DFT results

At the r2SCAN-D4//ωB97X-D3(BJ) level, gaseous CCl2Br2 (name: dibromodichloromethane) (remark: not checked against measurements) shows a vertical electron affinity of 0.68 eV, an electron affinity E(optimized neutral) − E(optimized anion) of 1.75 eV and an anion vertical electron detachment energy (VEDE) of 2.83 eV.